Calculated properties

compound, space group, system, functional, ΔEf [eV/atom]
V2Al, P42/mnm, -, PBE, -0.19
WZrO4, No. 123, -, PBEsol, -2.50
NdFe4Co5Si4, I4/mcm, -, PBE, -0.41
OsPBi, Pmn21, -, PBE, -0.01
VTa3Se8, -, sheet, MACE-MPA-0 (machine-learned potential), -0.78
SnHf2N4, Imma, -, PET-MAD-S 1.6 (machine-learned potential), -1.20
ZrNbPb2O6, No. 123, -, SevenNet-0 (machine-learned potential), -2.18
SnZrSe4, No. 10, -, PBE+D3(BJ), -0.79